Compound	Symmetry	Theory	Remark	Formation energy per atom [eV atom⁻¹]
rhombohedral AsP6Sb	R3	PET-OMat-S (machine-learned potential)	-	0.10
trigonal CdSe2TeZn2	P3m1	rev-vdW-DF2	doubtful: it includes the strain energy of another functional's geometry	-0.55
orthorhombic Ni2Pt	Cmcm	DFT-r2SCAN	-	-0.10
rhombohedral F3Li3MoO3	R3	RPA@r²SCAN	doubtful: it includes the strain energy of another functional's geometry	-2.61